Calculations on a (010) slab of monoclinic AgNiSe3 (space group C2/m, no. 12) (17.3 Å film) with DFT-PBEsol yield a density of states within about 0.2 eV of the Fermi energy of 0.594 states/eV per atom.